We ran PBEsol ΔSCF on r2SCAN+rVV10 geometries on a Pt atom (in C9H15Pt; bonded to 8 C) of the adsorbed product of the step Pt(MeCp)Me3 → C9H15Pt* + H* (Pt(MeCp)Me3 dissociates at a C-H bond of the ring's methyl) on p(2×2)-O/Pt(111) (0.25 ML, fcc hollow) (coverage 0.94 per nm²) (remark: its lab check passed, but had no case like this; the program warned about the relaxation's electronic state; the product may have lower forms; less sure for a transition metal in a compound) and found that its BE(Pt 4f7/2) relative to the Fermi edge with single-line experimental calibration is 72.74 eV and its ΔBE(Pt 4f7/2) vs. the substrate peak is 1.68 eV.